crystal	space group	case	theory	remark	electron affinity (EA) [eV]
SnGe$_3$(110) slab	Pmm2	10.6 Å film, hydrogen-capped	r2SCAN	-	3.6
α-cristobalite GeO$_2$(100) slab	-	12.5 Å film	sX-LDA	-	4.8
In2AlPAs2	I-4m2	(100) surface, 6.2 Å film	PBEsol	-	4.8
Rb$_2$MgCl$_2$I$_2$(100) slab	I4/mmm	7.6 Å film	r2SCAN	-	1.7
CsO(110) slab	Cmce	15.9 Å film	r2SCAN	-	0.5
ZnBi$_2$F$_8$(010) slab	C2/m	3.7 Å film	HSE06	-	3.0
Cu2HgSiS4	I-42m	(100) surface, 5.4 Å film	r2SCAN	-	4.8
La$_2$NBi(100) slab	P4/nmm	9.5 Å film	r2SCAN+SOC	-	2.3
CsPbCl$_2$Br(100) slab	P4/mbm	7.7 Å film	HSE06	-	2.9
Y$_2$CF$_2$(11-20) slab	P-3m1	7.3 Å film	r2SCAN	-	1.6
NaCd$_2$InS$_4$(100) slab	I-42m	12.1 Å film	r2SCAN	-	4.3
Sr$_2$CuOsO$_6$(100) slab	I4/m	8.0 Å film	r2SCAN	-	4.5
PtSSe	Pm	2D form, 2 layers	HSE06+D3	-	4.5
ZrSnS$_4$	Cm	2D form, 4 layers	rVV10	-	6.5
Al$_4$N$_3$P(11-20) slab	P3m1	4.9 Å film	PBEsol	-	3.7
In4GaP4As	Imm2	(100) surface, 6.2 Å film	r2SCAN	-	4.6
monoclinic LaTaO4	P21/c	(001) surface, 11.5 Å film	PBEsol	-	1.9
Cd$_2$HgSeTe$_2$(010) slab	Cm	9.0 Å film	PBEsol	-	4.2
Ba$_2$SrS$_3$(100) slab	Immm	11.0 Å film	HSE06	-	1.6
Rb$_2$TeCl$_2$Br$_4$(101) slab	I4/m	12.2 Å film	r2SCAN	-	3.8
Mo5Se8Te2	Cm	sheet, 1 layer	HSE06	-	3.7
TaO$_2$(110) slab	I4$_1$/a	6.8 Å film	PBEsol	-	3.9
InGaS$_2$	Cm	2D form, 1 layer	mBEEF	doubtful	3.6
Ca$_3$Ir$_2$Ge$_4$(010) slab	C2/m	6.4 Å film	r2SCAN+SOC	-	3.9